Calculated properties

formula & symmetry & case & method & remark & electron affinity (EA) [eV] & lab value \\
\hline
In$_6$P$_5$As & C2, No. 5 & (100) facet, film thickness 12.5 Å & r²SCAN+D3(BJ)-ATM & - & 4.01 & - \\
CuBO$_2$ & I$\bar{4}$2d, No. 122 & (110) facet, film thickness 15.2 Å & HISS & - & 2.45 & - \\
Ag$_2$SnSe$_3$ & Imm2, No. 44 & (010) facet, film thickness 6.3 Å & HSE06 hybrid DFT & - & 4.76 & - \\
CuPbAsO$_4$ & P$\bar{1}$, No. 2 & (010) facet, film thickness 11.4 Å & DFT (PBEsol) & - & 3.65 & - \\
La$_2$Ni$_2$AsP & P$\bar{6}$m2, No. 187 & (11$\bar{2}$0) facet, film thickness 4.1 Å & GAM & - & 2.97 & - \\
ordered Ga$_{0.8}$Al$_{0.2}$As & Imm2, No. 44 & (100) facet, film thickness 6.0 Å & r2SCAN meta-GGA & - & 4.79 & - \\
TaOsSb & - & film with its surfaces parallel to the (110) planes, thickness ≈ 13 Å, indices referred to the ordered cell & HSE06 hybrid DFT & - & 4.10 & - \\
LiCN & Pnma & (110) surface, 10.1 Å film & LAK & - & 1.88 & - \\
Mg3S2Se & Cc & (010) surface, 12.2 Å film & LAK & - & 2.87 & - \\
InLi2RbCl6 & R-3 & (11-20) facet, 12.7 Å film & DFT (PBEsol) & - & 3.98 & - \\
Mg6SSe5 & C2/m & (010) surface, 11.5 Å film & HSE06 hybrid DFT & - & 3.43 & - \\
Hf$_3$S$_2$SeTe$_3$ & P31m, No. 157 & nanosheet, 2L & sX-LDA & doubtful: this k-mesh is coarse for a metal & 5.04 & - \\
Co$_2$P$_2$O$_7$ & P2$_1$/c, No. 14 & (010) facet, film thickness 4.8 Å & r²SCAN+rVV10 & not the ground state & 4.94 & - \\
Cs2Y2S3Te & P3m1 & (11-20) surface, 8.3 Å film & DFT (PBEsol) & - & 2.06 & - \\
monoclinic Ba$_2$BiSbO$_6$ & - & (010) facet, film thickness 12.0 Å & HSE06 hybrid DFT & - & 2.91 & - \\
NaIrS$_2$ & P$\bar{3}$m1, No. 164 & (11$\bar{2}$0) facet, film thickness 7.3 Å & DFT (PBEsol) & - & 4.19 & - \\
Ag$_2$S & P2$_1$2$_1$2$_1$, No. 19 & (100) facet, film thickness 8.8 Å & HSE06 hybrid DFT & - & 3.79 & Ag2S (P21/c): electron affinity = 3.66 eV \\
ZrO2 & - & (110) film, about 7 Å thick, with Se for the outermost O & HSE12s & - & 4.62 & - \\
Ba2TlPCl2 & P-6m2 & (11-20) surface, 8.9 Å film & DFT-LDA & - & 2.72 & - \\
CaTlSbCl$_6$ & P312, No. 149 & (11$\bar{2}$0) facet, film thickness 10.5 Å & mBEEF & - & 3.79 & - \\
NaCaClBr2 & Cmcm & (100) surface, 6.2 Å film & r²SCAN+D3(BJ) & - & 1.55 & - \\
Sn$_2$PtS$_6$ & C2/m, No. 12 & nanosheet, 1-layer & optB86b-vdW & - & 4.98 & - \\
CaBi$_2$O$_4$ & Fdd2, No. 43 & (010) facet, film thickness 6.0 Å & DFT (PBEsol) & - & 2.86 & - \\
TiCl$_2$ & R3m, No. 160 & nanosheet, 1-layer & DFT-LDA & - & 3.55 & - \\
Cs$_3$H$_2$F & I4/mmm, No. 139 & (100) facet, film thickness 8.7 Å & HSEsol & - & 0.68 & - \\
LuInO$_3$ & Pnma, No. 62 & (001) facet, film thickness 10.8 Å & vdW-DF2 & - & 4.68 & - \\
HfNiGe & F$\bar{4}$3m, No. 216 & (110) facet, film thickness 12.3 Å & r2SCAN meta-GGA & - & 4.00 & - \\
ordered CdSe$_{0.75}$Te$_{0.25}$ & R3m, No. 160 & (11$\bar{2}$0) facet, film thickness 4.4 Å & r2SCAN meta-GGA & - & 3.59 & - \\
layered LiRhO2 & R-3m & (11-20) surface, 9.1 Å film & HSE06 hybrid DFT & - & 3.87 & - \\
Al4GaP3As2 & Cm & (010) surface, 3.9 Å film & HSE06 hybrid DFT & - & 3.46 & - \\
NaO2Cl & C2/c & (100) surface, 11.6 Å film & r2SCAN meta-GGA & - & 2.38 & - \\
ScNbO$_4$ & C2/m, No. 12 & (110) facet, film thickness 11.1 Å & HISS+SOC & - & 2.79 & - \\